{"formula": "Ca2Pd2Cd intermetallic", "sg": "Immm, #71", "xc": "r2SCAN", "formation energy per atom [eV per atom]": -0.7}
{"formula": "YScZn intermetallic", "sg": "P4/nmm, #129", "xc": "r2SCAN", "formation energy per atom [eV per atom]": -0.2}